{"compound": "amorphous ternary oxide containing gallium and zinc in a mole ratio of 5 to 1", "system": "O atom (bonded to 3 Ga; to 2 Ga and 1 Zn without the defect; 3.01 Å from the defect) at an O vacancy (charge +2; the missing O was bonded to 3 Ga; nearest metals Ga at 2.6 Å, Ga at 2.7 Å, Ga at 2.8 Å, Ga at 3.0 Å and Ga at 3.4 Å)", "method": "r2SCAN", "remark": "such values missed their lab check; a learned potential made the glass", "quadrupole coupling C_Q of ¹⁷O [MHz]": 4.44, "field-gradient asymmetry η": 0.82}
{"compound": "amorphous ternary oxide containing gallium and zinc in a mole ratio of 1 to 5", "system": "O atom (bonded to 4 Zn at 1.95 to 2.07 Å), undefected host, quenched structure no. 6", "method": "HSE06 on r2SCAN geometries", "remark": "such values missed their lab check; a learned potential made the glass", "quadrupole coupling C_Q of ¹⁷O [MHz]": -1.66}
{"compound": "amorphous oxide with a metal composition of In:Ga:Zn = 1:3:2", "system": "O atom (bonded to 1 In, 1 Ga and 1 Zn; 2.83 Å from the defect) at an O vacancy with one H 3.8 Å away (charge -1; as H on metal; the missing O was bonded to 3 Ga; the metals nearest to the vacant site are Ga at 1.4 Å, In at 2.1 Å, Zn at 2.4 Å, Ga at 3.3 Å and Ga at 3.4 Å)", "method": "LAK on r2SCAN geometries", "remark": "such values missed their lab check; a learned potential made the glass; metals trap two of the electrons, and in HSE06 such forms are almost never as stable as charge +1", "quadrupole coupling C_Q of ¹⁷O [MHz]": 4.56}
{"compound": "glassy Ga₂O₃", "system": "O atom (bonded to 3 Ga; 3.04 Å from the defect) at an O vacancy (charge +2; the missing O was bonded to 3 Ga; nearest metals Ga at 2.1 Å, Ga at 2.2 Å, Ga at 3.0 Å, Ga at 3.1 Å and Ga at 3.3 Å)", "method": "LAK on r2SCAN geometries", "remark": "such values missed their lab check; a learned potential made the glass", "quadrupole coupling C_Q of ¹⁷O [MHz]": 3.53}